First-principles data

compound; symmetry; functional; remark; result; experimental value
Hf₂BBi; P-6m2; r²SCAN+rVV10; -; "density 12.25 g/cm³; cohesive energy 5.76 eV/atom; states at Fermi level 0.366 per eV per atom"; -
Bi₂CdS₄; Fd-3m; GGA-PBEsol; -; "electronic permittivity 10.19; lowest optical vibration at Γ 27 cm⁻¹; highest vibration at Γ, with the longitudinal shift 315 cm⁻¹"; -
SeBr₂; Fdd2; r²SCAN+rVV10; -; energy of formation -0.03 eV per atom; -
Sr₅Au₄; P2₁/c; r²SCAN; -; energy of formation -0.75 eV per atom; -
KLuF4; Cmcm; r²SCAN; -; electronic permittivity 1.95; -
Th₂GeTe; R-3m; r²SCAN; -; resistivity at 300 K 29.1 μΩ cm; -
AcBr₃; Cmcm; r²SCAN+rVV10; -; "density 6.09 g/cm³; cohesive energy 4.44 eV/atom"; AcBr3 (P63/m): density = 5.85 g/cm³ (298 K)
CdZn(SeCN)₄; I-4; r²SCAN; without LO-TO splitting; top optical phonon 2215 cm⁻¹; -